Calculated properties

r²SCAN+rVV10 run on two-layer HfSiTe (remark: this method failed a lab check: work of separation) finished: work of adhesion (W_ad) = 0.438 J/m2
r²SCAN+rVV10 run on film of Pm-3m VRh3(111) on R-3m Sr3P2O8(0001) (remark: this method failed a lab check: work of separation) finished: ideal work of separation (W_sep) = 0.806 J/m2
r²SCAN+rVV10 run on film of Fm-3m SnTe(111) on P6_3/mmc BN(0001) finished: ideal work of separation (W_sep) = 0.205 J/m2, shortest interatomic distance across the interface = 3.46 angstrom, potential step due to the interface dipole = 0.282 eV
r²SCAN+rVV10 run on film of Pbam PbZrO3(100) on I-42d CuInSe2(110) finished: ideal work of separation (W_sep) = 0.615 J/m2, shortest interatomic distance across the interface = 2.03 angstrom, potential step due to the interface dipole = -0.734 eV
r²SCAN+rVV10 run on film of I4/mcm CuAl2(101) on Fd-3m Ge(100) (remark: this method failed a lab check: work of separation) finished: ideal work of separation (W_sep) = 1.63 J/m2
r²SCAN+rVV10 run on film of P6_3/mcm Zr5Si3(10-10) on I4/m Zr5Te4(110) finished: ideal work of separation (W_sep) = 2.24 J/m2, shortest interatomic distance across the interface = 2.79 angstrom, contact potential across the interface = -0.127 eV
r²SCAN+rVV10 run on film of I4/mmm Bi2O2Te(103) on Ia-3 Mg3P2(110) finished: ideal work of separation (W_sep) = 1.32 J/m2, shortest interatomic distance across the interface = 1.94 angstrom, potential step due to the interface dipole = 0.130 eV
r²SCAN+rVV10 run on film of P-4m2 CdZnTe2(100) [zincblende (110)] on F-43m CdTe(110) finished: ideal work of separation (W_sep) = 0.784 J/m2, shortest interatomic distance across the interface = 2.65 angstrom, potential step due to the interface dipole = 0.0906 eV
r²SCAN+rVV10 run on Ta(110) bonded to corundum-structured Al2O3(0001) (remark: this method failed a lab check: a work of adhesion's change between two substrates) finished: separation work = 1.73 J/m2, W_adh (upper limit 2 × metal surface energy) = 1.73 J/m2, contact angle = 113 °
r²SCAN+rVV10 run on film of Pm-3m PdCu3(111) on Fm-3m Au(111), fit 2 finished: ideal work of separation (W_sep) = 2.81 J/m2, shortest interatomic distance across the interface = 2.50 angstrom, contact potential across the interface = -0.350 eV
r²SCAN+rVV10 run on P63/mmc Cr2AlC(0001) on Pm-3m ScRh3(111) finished: ideal work of separation (W_sep) = 5.35 J/m2, shortest interatomic distance across the interface = 2.56 angstrom, contact potential across the interface = 0.472 eV
r²SCAN+rVV10 run on film of P3_121 Te(10-10) on P-62m CaP(10-10) finished: ideal work of separation (W_sep) = 0.926 J/m2, shortest interatomic distance across the interface = 2.60 angstrom, potential step due to the interface dipole = 1.31 eV
r²SCAN+rVV10 run on bilayer ZnPSe3 (remark: this method failed a lab check: work of separation) finished: work of adhesion (W_ad) = 0.255 J/m2
r²SCAN+rVV10 run on film of P6_3/mmc RhTe(10-10) on Pmn2_1 TaIrTe4(001) finished: ideal work of separation (W_sep) = 0.327 J/m2, shortest interatomic distance across the interface = 3.32 angstrom, contact potential across the interface = 0.219 eV
r²SCAN+rVV10 run on Im-3m V(100) on Im-3m Cr(100) finished: ideal work of separation (W_sep) = 5.54 J/m2, shortest interatomic distance across the interface = 2.56 angstrom, contact potential across the interface = 0.100 eV
r²SCAN+rVV10 run on film of Fm-3m ZrB12(100) on Pnma Ba3GeO(010) (remark: this method failed a lab check: work of separation) finished: ideal work of separation (W_sep) = 1.68 J/m2
r²SCAN+rVV10 run on P-421c Pd4Se(001) on Pbcn BiVO4(010) (remark: this method failed a lab check: work of separation) finished: ideal work of separation (W_sep) = 1.16 J/m2
r²SCAN+rVV10 run on film of Fm-3m CeO2(110) on I-42d CuBSe2(101) finished: ideal work of separation (W_sep) = 0.943 J/m2, shortest interatomic distance across the interface = 1.84 angstrom, potential step due to the interface dipole = -1.70 eV
r²SCAN+rVV10 run on film of I4/mmm NbGa3(001) on Fm-3m Be2C(111) (remark: this method failed a lab check: work of separation) finished: ideal work of separation (W_sep) = 1.63 J/m2
r²SCAN+rVV10 run on I4/mcm AgAuF4(100) on I41/amd TiO2(112) finished: ideal work of separation (W_sep) = 0.614 J/m2, shortest interatomic distance across the interface = 2.09 angstrom, potential step due to the interface dipole = -0.817 eV
r²SCAN+rVV10 run on film of P4/nmm ZrSiS(001) on Pnma SrRuO3(101) finished: ideal work of separation (W_sep) = 0.977 J/m2, shortest interatomic distance across the interface = 2.41 angstrom, contact potential across the interface = 0.0384 eV
r²SCAN+rVV10 run on R-3m As(0001) on Pmn21 Cu2HgSiS4(010) (remark: this method failed a lab check: work of separation) finished: ideal work of separation (W_sep) = 0.447 J/m2
r²SCAN+rVV10 run on Sb(0001) bonded to Ta-ended tungsten carbide-structured TaN(10−11) finished: separation work = 1.95 J/m2, W_adh (upper limit 2 × metal surface energy) = 0.601 J/m2, contact angle = 0 °, separation between the metal and substrate slabs = 2.59 angstrom
r²SCAN+rVV10 run on film of Fm-3m Pt(100) on Fd-3m ZnAl2S4(100) (remark: this method failed a lab check: work of separation) finished: ideal work of separation (W_sep) = 2.36 J/m2
r²SCAN+rVV10 run on film of R-3m PtCoO2(11-20) on P4_2/mnm MgSb2O6(100) (remark: this method failed a lab check: work of separation) finished: ideal work of separation (W_sep) = 1.37 J/m2
r²SCAN+rVV10 run on film of I4/mmm OsAl2(110) on R-3c Al2O3(01-12), fit 2 finished: ideal work of separation (W_sep) = 1.53 J/m2, shortest interatomic distance across the interface = 1.91 angstrom, potential step due to the interface dipole = 0.596 eV
r²SCAN+rVV10 run on R-3m As(0001) on Fm-3m TiN(100) finished: ideal work of separation (W_sep) = 0.923 J/m2, shortest interatomic distance across the interface = 2.66 angstrom, contact potential across the interface = 1.93 eV
r²SCAN+rVV10 run on film of Cmce Bi2TeO6(110) on I-42d ZnCN2(100) finished: ideal work of separation (W_sep) = 1.20 J/m2, shortest interatomic distance across the interface = 1.95 angstrom, potential step due to the interface dipole = -1.15 eV
r²SCAN+rVV10 run on film of Fm-3m PbF2(110) on F-43m BeS(110) finished: ideal work of separation (W_sep) = 0.966 J/m2, shortest interatomic distance across the interface = 1.51 angstrom, potential step due to the interface dipole = -1.73 eV
r²SCAN+rVV10 run on Fd-3m La2Sn2O7(100) on I4/mmm Ba4As2O(001) finished: ideal work of separation (W_sep) = 1.98 J/m2, shortest interatomic distance across the interface = 2.40 angstrom
r²SCAN+rVV10 run on film of Pmmn Cu3Sn(100) on Pnma Co2Si(001) finished: ideal work of separation (W_sep) = 3.05 J/m2, shortest interatomic distance across the interface = 2.38 angstrom, contact potential across the interface = -0.0267 eV
r²SCAN+rVV10 run on P63/mmc Al5C3N(0001) on I-42d CuInSe2(101) finished: ideal work of separation (W_sep) = 0.608 J/m2, shortest interatomic distance across the interface = 1.99 angstrom, potential step due to the interface dipole = -0.834 eV